First-principles data

hybrid DFT (HSE06) run on monoclinic Ti2CuLa2O8 (space group Pc, monoclinic) finished: calculated smallest direct band-gap energy Eg,dir = 3.14 eV, crystal density = 5.45 g/cm3, decomposition energy ΔEd (compound minus competing phases) = 140 meV/atom